Simulation summary

When chlorine on the oxygen site next to germanium on the zirconium site in monoclinic zirconia (P2₁/c) (charge 0, spin 1/2, on the O site with 3 Zr at a mean 2.09 Å, about C1 symmetry, nucleus: Zr with 6 O at 2.05 to 2.24 Å and 1 Cl at 2.44 Å, 4.57 Å from the atom with the most spin) is calculated with DD-PBE0 on HSE06 geometries (remark: this charge is never the stable one; the isotropic part is numerically unsure by about 3 MHz; the isotropic part lacks core polarization), the isotropic ⁹¹Zr hyperfine coupling a is -9.46 MHz.
We ran DD-PBE0 on HSE06 geometries on strontium on the hafnium site next to an oxygen-site vacancy in ordered Hf₀.₅Zr₀.₅O₂ (Pc) (polar orthorhombic phase, Hf and Zr in alternate (001) planes, charge +1, spin 1/2, on the O site with 2 Hf and 1 Zr at a mean 2.11 Å, about C1 symmetry, nucleus: Zr with 7 O at 2.07 to 2.26 Å, 2.07 Å from the atom with the most spin) (remark: this charge is never the stable one; the isotropic part is numerically unsure by about 3 MHz; the isotropic part lacks core polarization) and found that its isotropic ⁹¹Zr hyperfine coupling a is 6.34 MHz.